compound; space group; system; functional; remark; result; observed
MgCd₂ZnS₄; Pm, no. 6; -; HSE06; -; calculated band gap 2.9 eV; -
Ga2AlBP4; R3m; -; r2SCAN; -; formation energy -0.4 eV/atom; -
B5PAs2Sb2; Imm2; -; r2SCAN; doubtful; mean electron effective mass 0.30 m_e; -
BeZn₂S₃; Imm2, no. 44; under an applied pressure of 3 GPa; r2SCAN; -; "lattice constant a 3.631 Å; lattice constant b 10.92 Å; lattice constant c 5.186 Å; density 3.811 g/cm³; mean distance to the nearest neighbour 2.162 Å; shortest distance from Be to its first shell of neighbours 2.082 Å"; -
PbSn4SeTe4; I4/mmm; -; rev-vdW-DF2; -; formation energy -0.4 eV/atom; -
B2Cl3I3; Pm; at 4.5 GPa; HSE06+D3; -; "longest distance from Cl to its first shell of neighbours 1.728 Å; change in volume -32.08 %"; -
CdBe₄S₂Se₃; Imm2, no. 44; -3% uniaxial deformation along [010]; CAM-B3LYP; -; calculated smallest direct gap 5.801 eV; -
MgGa2HfO6; R3; -; HSE06; -; calculated band gap 5.4 eV; -
ordered Mg₀.₅Cd₀.₅I; P6₃/mmc, no. 194; -; r2SCAN; doubtful: two programs disagree under PBEsol; lattice constant c 23.35 Å; -
Nb₃W₅; Pmm2, no. 25; -; PBEsol; -; bulk modulus 263 GPa; -
spinel Mg₂GeO₄; -; -1.5% uniaxial deformation along [001]; QSGW; -; calculated band gap 7.5 eV; Mg2GeO4 (spinel, Fd-3m): optical gap = 5.1 eV (film, spectroscopic ellipsometry)
BeZnSeTe; Pmm2, no. 25; -; PET-OMat-S+D3(BJ) (machine-learned potential); -; volume 22 Å³/atom; -